DFT results

formula; symmetry; method; result
MgMn2Pt9; P4/mmm; r²SCAN; "Drude plasma frequency 4.34 eV; √⟨v_F²⟩ 3.76 ×10⁵ m/s; figure of merit ρ0λ 11.2 ×10⁻¹⁶ Ω m²; ħω_p,min 3.77 eV; largest intraband plasma frequency 4.60 eV; resistivity × MFP along the best axis 9.96 ×10⁻¹⁶ Ω m²"
MnFe3Al; P2_1/c; r²SCAN; "Drude plasma frequency 4.37 eV; √⟨v_F²⟩ 4.07 ×10⁵ m/s; figure of merit ρ0λ 14.1 ×10⁻¹⁶ Ω m²; ħω_p,min 4.05 eV; largest intraband plasma frequency 4.58 eV; resistivity × MFP along the best axis 13.5 ×10⁻¹⁶ Ω m²"
Ca2MgIn6; P-3m1; r²SCAN; "Drude plasma frequency 4.88 eV; √⟨v_F²⟩ 8.26 ×10⁵ m/s; figure of merit ρ0λ 17.8 ×10⁻¹⁶ Ω m²; ħω_p,min 3.65 eV; largest intraband plasma frequency 5.40 eV; resistivity × MFP along the best axis 15.3 ×10⁻¹⁶ Ω m²"
ZrTi2Ga5; I4/mmm; r²SCAN; "Drude plasma frequency 4.05 eV; √⟨v_F²⟩ 4.84 ×10⁵ m/s; figure of merit ρ0λ 15.8 ×10⁻¹⁶ Ω m²; ħω_p,min 3.17 eV; largest intraband plasma frequency 4.42 eV; resistivity × MFP along the best axis 13.6 ×10⁻¹⁶ Ω m²"
V4WMo5; P4/mmm; r²SCAN; "Drude plasma frequency 6.99 eV; √⟨v_F²⟩ 7.21 ×10⁵ m/s; figure of merit ρ0λ 7.82 ×10⁻¹⁶ Ω m²; ħω_p,min 6.42 eV; largest intraband plasma frequency 7.26 eV; resistivity × MFP along the best axis 7.22 ×10⁻¹⁶ Ω m²"
Y5Ir2Ag; I4/mcm; r²SCAN; "Drude plasma frequency 2.19 eV; √⟨v_F²⟩ 2.70 ×10⁵ m/s; figure of merit ρ0λ 29.5 ×10⁻¹⁶ Ω m²; ħω_p,min 2.03 eV; largest intraband plasma frequency 2.27 eV; resistivity × MFP along the best axis 28.0 ×10⁻¹⁶ Ω m²"
Zr2Fe2Ir2GaAl; P-4m2; r²SCAN; "Drude plasma frequency 2.84 eV; √⟨v_F²⟩ 3.67 ×10⁵ m/s; figure of merit ρ0λ 24.4 ×10⁻¹⁶ Ω m²; ħω_p,min 2.63 eV; largest intraband plasma frequency 3.22 eV; resistivity × MFP along the best axis 18.9 ×10⁻¹⁶ Ω m²"
Tm4Zn5Ge6; Cmc2_1; r²SCAN; "Drude plasma frequency 1.33 eV; √⟨v_F²⟩ 4.21 ×10⁵ m/s; figure of merit ρ0λ 127 ×10⁻¹⁶ Ω m²; ħω_p,min 0.99 eV; largest intraband plasma frequency 1.53 eV; resistivity × MFP along the best axis 99.6 ×10⁻¹⁶ Ω m²"
Zn3Al9S16; R3m; r²SCAN; "Drude plasma frequency 2.16 eV; √⟨v_F²⟩ 5.40 ×10⁵ m/s; figure of merit ρ0λ 57.9 ×10⁻¹⁶ Ω m²; ħω_p,min 1.75 eV; largest intraband plasma frequency 2.34 eV; resistivity × MFP along the best axis 49.5 ×10⁻¹⁶ Ω m²"
LaPdPt4; F-43m; r²SCAN; "Drude plasma frequency 3.90 eV; √⟨v_F²⟩ 5.28 ×10⁵ m/s; figure of merit ρ0λ 18.2 ×10⁻¹⁶ Ω m²"
PdRhTeO6; P-31c; r²SCAN; "Drude plasma frequency 0.62 eV; √⟨v_F²⟩ 1.23 ×10⁵ m/s; figure of merit ρ0λ 166 ×10⁻¹⁶ Ω m²; ħω_p,min 0.61 eV; largest intraband plasma frequency 0.65 eV; resistivity × MFP along the best axis 153 ×10⁻¹⁶ Ω m²"
Ba2Sr6PtIn; Fm-3m; r²SCAN; "Drude plasma frequency 2.20 eV; √⟨v_F²⟩ 3.91 ×10⁵ m/s; figure of merit ρ0λ 42.1 ×10⁻¹⁶ Ω m²; spin polarization of the current -29 %"
NaDyPd6O8; Pm-3; r²SCAN; "Drude plasma frequency 1.05 eV; √⟨v_F²⟩ 1.83 ×10⁵ m/s; figure of merit ρ0λ 90.6 ×10⁻¹⁶ Ω m²"
Y2PS; R-3m; r²SCAN; "Drude plasma frequency 5.09 eV; √⟨v_F²⟩ 8.38 ×10⁵ m/s; figure of merit ρ0λ 16.4 ×10⁻¹⁶ Ω m²; ħω_p,min 4.87 eV; largest intraband plasma frequency 5.20 eV; resistivity × MFP along the best axis 16.0 ×10⁻¹⁶ Ω m²"
Sc2RhSi2; C2/m; r²SCAN; "Drude plasma frequency 2.63 eV; √⟨v_F²⟩ 3.00 ×10⁵ m/s; figure of merit ρ0λ 22.6 ×10⁻¹⁶ Ω m²; ħω_p,min 2.19 eV; largest intraband plasma frequency 2.89 eV; resistivity × MFP along the best axis 18.7 ×10⁻¹⁶ Ω m²"
Pu2Pt; Pnma; r²SCAN; "Drude plasma frequency 1.72 eV; √⟨v_F²⟩ 1.53 ×10⁵ m/s; figure of merit ρ0λ 34.1 ×10⁻¹⁶ Ω m²; ħω_p,min 1.69 eV; largest intraband plasma frequency 1.75 eV; resistivity × MFP along the best axis 32.9 ×10⁻¹⁶ Ω m²"